{"formula": "tetragonal rutile SnO2", "case": "cadmium substitutional on tin, spin-3/2 center with charge +1 and roughly C1 symmetry", "xc": "PBEsol on HSE06 geometries", "remark": "another electronic state than HSE06's", "total spin population on the Cd atoms [electrons]": 0.21, "total spin population on the O atoms [electrons]": 2.83, "total spin population on the Sn atoms [electrons]": -0.04}
{"formula": "GaN", "case": "cadmium substitutional on gallium, spin-1/2 center with charge 0, near-Cs symmetry", "xc": "DD-PBE0 on HSE06 geometries", "total spin population on the Cd atoms [electrons]": 0.04, "total spin population on the Ga atoms [electrons]": -0.02, "total spin population on the N atoms [electrons]": 0.98}
{"formula": "MgO", "case": "cadmium substitutional on magnesium, charge +1, spin 1/2, about D2h symmetry", "xc": "PBEsol on HSE06 geometries", "total spin population on the Cd atoms [electrons]": 0.12, "total spin population on the Mg atoms [electrons]": 0.00, "total spin population on the O atoms [electrons]": 0.88}